DFT results

Rh4Zn2InGa [P4/mmm]
functional: r2SCAN meta-GGA
ε1 at 633 nm: 1.8
imaginary part of the dielectric function at 633 nm: 18

SrCu2Sb2 [P4/nmm]
functional: r2SCAN meta-GGA
ε1 at 633 nm: 9.9
imaginary part of the dielectric function at 633 nm: 5.2